Simulation summary

- Ti2WCu6 in P6/mmm, at 4.5 GPa: GGA-PBEsol cell volume per atom 12.5 Å^3/atom